Calculated properties

| compound | system | functional | transition level ε(0/-) measured from the VBM [eV] | transition level ε(0/-) measured down from the CBM [eV] | experimental value |
|---|---|---|---|---|---|
| zinc blende ZnS | gold incorporated on the zinc sublattice, N↑ − N↓ equivalent to 1 μB at q = 0 and 0 μB at q = -1 | DD-r²SCAN | 1.23 | 2.71 | ZnS (phase not stated): defect level above the valence band = 1200 meV (for Au, acceptor) |